Simulation summary

Q: What does r2SCAN give for an In atom (bonded to 5 O at 2.03 to 2.18 Å) in amorphous InGaZnO4 with a low mass density of 5.24 g cm⁻³ (undefected host, quenched structure no. 4) (remark: such values missed their lab check, which had only other elements; a learned potential made the glass)?
A: The ¹¹⁵In quadrupolar coupling constant C_Q is -171 MHz and the asymmetry η_Q of the quadrupole coupling tensor is 0.84.